DFT results

| compound | symmetry | system | theory | remark | mh* (harmonic average over directions) [m_e] |
|---|---|---|---|---|---|
| orthorhombic AlPb2NbO6 | Pmm2 | - | mBJ | - | 0.585 |
| SnGe3Te4 | Cm | +1.2% biaxial strain in the (001) plane | DFT-PBEsol | doubtful: the gap is so narrow that the bands may be inverted | 0.070 |